Relaxed structures from a DFT study of these cases:
- C on O's site with added H near the interface of amorphous HfO2 on amorphous InGaZnO4
- C on O's site near the interface of amorphous HfO2 on amorphous InGaZnO4

They can include metastable forms and reference structures, such as a clean host or a free molecule. Learned potentials proposed many of the starting structures, and made any amorphous part.

A periodic cell (Ga20Hf40In20O160Zn20), relaxed in r2SCAN:
260
Lattice="11 0 0 0 11 0 0 0 26.3517" pbc="T T T"
O 7.843 1.032 0.033
O 5.934 8.444 0.02
In 1.638 9.357 0.186
O 5.145 0.069 0.389
Ga 0.859 4.337 0.632
O 10.267 5.596 0.626
O 3.339 8.208 0.6
In 9.582 2.084 0.876
Zn 5.251 1.993 0.969
O 0.057 8.03 1.014
O 7.642 9.733 1.442
O 4.324 4.961 1.493
O 7.257 5.599 1.456
Zn 6.99 7.639 1.582
O 1.697 5.519 1.781
In 4.77 9.616 1.81
O 0.758 10.319 1.83
O 0.771 2.794 1.879
In 9.699 9.63 1.906
Zn 7.305 0.613 2.08
In 1.938 1.01 2.075
Ga 9.012 5.522 2.066
O 3.749 2.033 2.25
O 6.568 2.507 2.395
Zn 5.986 4.413 2.351
In 3.485 6.726 2.355
Ga 0.519 6.83 2.356
O 8.804 7.462 2.381
O 9.255 3.674 2.481
Zn 3.129 3.85 2.519
O 9.28 0.797 2.595
O 5.298 7.795 2.714
O 3.199 10.355 3
O 1.832 7.842 3.117
O 5.924 10.85 3.329
O 10.42 5.885 3.566
Zn 7.985 2.784 3.703
In 0.151 3.816 3.694
Ga 1.507 9.584 3.719
Zn 4.363 0.929 3.831
O 10.401 9.375 3.995
O 2.166 3.91 4.149
O 6.235 5.216 4.072
O 1.243 0.514 4.187
In 9.253 7.635 4.496
In 10.184 0.524 4.674
O 3.671 6.453 4.688
In 5.731 7.172 4.714
O 7.34 8.504 4.706
Ga 6.881 10.255 4.774
O 10.421 2.652 5.227
O 8.197 0.49 5.28
O 7.828 3.317 5.528
O 3.912 1.419 5.577
O 1.743 8.964 5.598
Ga 6.49 4.519 5.739
In 3.013 4.611 5.858
Ga 2.824 7.547 5.975
In 2.063 0.714 6.172
O 6.873 6.228 6.444
O 6.079 10.618 6.383
O 9.721 7.458 6.546
Ga 9.414 3.323 6.606
O 4.914 4.164 6.608
O 4.572 8.093 6.617
Zn 0.068 8.911 6.697
O 0.116 10.991 6.68
O 2.004 2.873 6.826
O 2.126 6.169 7.03
Ga 7.671 0.612 7.104
Zn 4.766 2.247 7.063
Ga 4.788 9.802 7.367
Ga 8.462 6.512 7.535
O 3.094 10.498 7.636
O 6.548 1.883 7.849
O 8.775 4.675 7.77
Zn 5.497 6.736 7.773
O 9.194 1.967 7.88
O 8.593 10.279 8.023
O 1.662 3.131 8.157
O 0.361 3.888 8.182
In 10.386 0.208 8.652
Zn 1.207 5.701 8.69
O 0.469 9.097 8.695
O 7.351 7.319 8.819
O 4.167 2.545 8.993
O 5.61 10.016 8.999
In 7.824 3.21 9.126
Ga 2.183 9.824 9.115
O 4.608 5.986 9.224
Zn 5.623 1.044 9.468
O 10.476 6.395 9.568
In 7.609 9.321 9.645
Ga 4.646 4.204 9.669
Zn 10.727 2.847 9.795
O 3.372 8.583 9.793
O 1.546 0.34 9.897
O 6.478 4.448 10.159
Ga 10.828 8.121 10.158
O 10.017 1.105 10.524
O 2.123 5.764 10.494
O 6.938 1.965 10.576
In 6.304 6.494 10.624
O 9.269 3.791 10.729
In 3.032 1.762 10.764
O 1.32 2.961 10.834
Ga 4.683 9.596 10.764
O 9.253 8.599 10.886
O 4.57 0.402 11.002
Ga 9.584 5.607 10.982
Ga 2.871 7.368 11.202
O 6.173 8.515 11.189
O 4.22 3.608 11.427
O 1.208 8.298 11.358
In 8.068 0.434 11.474
Zn 0.556 0.6 11.722
Ga 1.571 4.506 11.717
O 8.092 6.216 11.814
Zn 6.354 3.175 11.95
O 4.395 6.492 12.004
O 10.899 5.087 12.359
O 3.758 9.037 12.408
O 2.332 0.945 12.701
O 10.78 10.121 12.783
In 9.564 3.251 12.873
Ga 4.121 4.875 12.894
In 8.53 8.613 12.881
O 7.849 2.11 13.084
Zn 5.297 8.063 13.169
Ga 0.78 8.615 13.163
O 2.423 3.996 13.314
O 0.035 1.949 13.401
O 5.931 4.41 13.409
O 1.775 6.889 13.485
O 7.934 10.556 13.499
Zn 7.453 5.813 13.742
Zn 3.235 10.401 13.653
O 10.242 7.647 13.77
O 6.998 7.657 13.861
Zn 10.371 0.197 14.243
O 9.186 4.845 14.221
Hf 0.029 5.941 14.334
Hf 2.035 2.115 14.382
O 4.154 5.762 14.694
O 1.792 9.154 14.713
Hf 7.623 1.036 14.907
O 3.464 0.689 15.102
Hf 2.927 7.314 15.127
O 4.547 8.561 15.074
O 6.043 2.458 15.393
Hf 5.339 4.356 15.52
O 0.861 0.569 15.587
O 8.884 2.606 15.706
O 9.206 0.17 15.782
O 0.861 3.052 15.784
O 3.493 3.157 15.808
O 1.574 5.857 15.823
O 6.093 10.961 15.85
O 7.024 5.425 15.934
O 10.153 6.067 16.222
Hf 8.902 4.506 16.349
Hf 4.734 1.435 16.511
O 7.625 8.35 16.499
Hf 5.84 9.058 16.506
Hf 1.199 9.905 16.661
Hf 10.433 1.672 16.838
O 10.827 8.412 16.921
O 2.418 7.993 17.041
Hf 2.027 3.48 17.375
O 5.242 4.391 17.528
Hf 0.72 6.686 17.491
O 10.448 3.787 17.636
O 5.056 7.463 17.666
Hf 9.011 8.924 17.776
O 10.635 10.719 17.848
O 2.587 10.434 17.97
O 6.047 1.549 18.14
Hf 6.55 6.107 18.091
O 3.579 2.278 18.199
O 8.021 4.595 18.159
O 1.149 1.917 18.299
O 9.14 1.785 18.42
O 5.148 9.895 18.353
O 1.991 5.202 18.497
O 7.942 10.389 18.514
Hf 3.537 8.55 18.838
O 8.045 7.361 18.854
O 10.543 6.147 19.096
Hf 5.437 3.25 19.233
Hf 9.425 3.614 19.402
O 1.57 7.831 19.449
Hf 2.596 0.879 19.506
Hf 6.279 0.075 19.617
Hf 9.612 0.292 19.665
O 5.769 5.501 19.758
O 9.933 8.955 19.798
O 7.208 3.02 20.189
O 4.736 1.341 20.339
Hf 1.163 5.681 20.336
O 2.993 9.966 20.412
O 0.608 0.149 20.455
Hf 9.198 6.992 20.499
O 4.149 7.632 20.524
O 0.318 3.942 20.597
O 4.192 3.844 20.719
O 9.756 2.023 20.801
O 8.775 5.044 20.758
O 7.957 0.166 20.873
Hf 0.782 9.121 20.902
O 2.326 2.019 21.2
O 5.93 9.783 21.326
Hf 4.517 5.781 21.471
O 0.051 7.057 21.576
Hf 0.449 2.146 21.805
O 2.404 5.922 21.901
O 7.973 7.76 21.918
Hf 7.542 3.865 21.987
Hf 4.108 9.267 22.132
Hf 4.155 2.332 22.22
O 6.26 5.365 22.325
O 2.027 8.662 22.445
O 10.02 9.638 22.377
Hf 7.838 9.793 22.354
O 4.035 0.251 22.728
O 6.152 2.558 22.868
O 4.905 7.439 23.045
O 4.002 4.283 23.129
O 8.762 2.757 23.248
O 8.477 5.314 23.277
O 0.69 0.756 23.377
O 0.475 3.328 23.447
Hf 1.463 6.965 23.409
Hf 7.07 6.811 23.546
O 8.466 0.089 23.928
O 7.004 8.851 23.995
O 3.271 2.124 24.207
Hf 9.784 4.206 24.306
Hf 10.366 10.405 24.259
O 10.899 6.046 24.358
O 3.807 9.357 24.39
O 6.094 0.324 24.489
Hf 7.29 1.982 24.56
Hf 4.115 0.305 24.808
O 2.847 6.378 24.769
O 0.577 8.611 24.758
Hf 1.243 1.977 24.985
Hf 4.02 4.255 25.047
O 5.549 5.835 25.085
Hf 4.433 7.627 25.195
O 8.187 6.737 25.326
O 5.52 2.959 25.629
O 8.249 3.581 25.597
Hf 10.038 7.312 25.724
O 9.242 9.275 25.701
Hf 7.234 10.021 25.731
O 10.762 0.732 25.8
O 10.777 3.245 25.881
O 2.262 3.693 25.919
O 2.378 0.401 26.046
Zn 7.103 5.06 26
